Simulation summary

La₂Ni₃Ge (#187) by r2SCAN (remark: the magnetic order is undecided) -> net spin moment 0.08 μ_B/atom
InNbS₂ (#187) by r2SCAN -> net spin moment 0.00 μ_B/atom
Hf₅C₄N (#166) by r2SCAN -> net spin moment 0.00 μ_B/atom
BaPt₂Sn₂ (#11) by r2SCAN -> net spin moment 0.00 μ_B/atom